In3AlGa2P3Sb3 (P31m), P31m order with 67% unlike pairs | DFT-PBEsol | computed bandgap energy: 0.0 eV
TaWTi2C4 (C2/m) | hybrid DFT (HSE06) | computed bandgap energy: 0.0 eV
methane (I-43m), at 1.5 GPa | DFT (r2SCAN) | computed bandgap energy: 8.8 eV
C30H15IN9 (P1), at 3 GPa | HSE06+D3(BJ) (remark: doubtful: a missing or small moment may come from starting with too little spin, or none) | computed bandgap energy: 0.0 eV
Pt2Ge3 (P63/mmc), on the lattice of Pt2Si3 | r2SCAN-L | computed bandgap energy: 0.0 eV
SrGeTe2 (P4/mmm), on the lattice of CaGeTe2 | hybrid DFT (HSE06) | computed bandgap energy: 1.1 eV
CuMoO4-III (P-1), +2% biaxial strain in the (001) plane, other dimensions held | AM05 | computed bandgap energy: 0.0 eV
TaCr2MnO8 (Cm) | N12 | computed bandgap energy: 0.0 eV
CrPt4Ni3 (I4/mmm), -2.4% uniaxial strain along [001] | hybrid DFT (HSE06) | computed bandgap energy: 0.0 eV
ordered AlZrSe1.5S1.5 (Pm) | hybrid DFT (HSE06) | computed bandgap energy: 0.0 eV
Hf3Ta3Si4 (Amm2), +2% uniaxial strain along [100] | DFT (LDA) | computed bandgap energy: 0.0 eV
manganese(III) bromide (R-3), spins alternating (0001) planes | r2SCAN+rVV10 | computed bandgap energy: 0.0 eV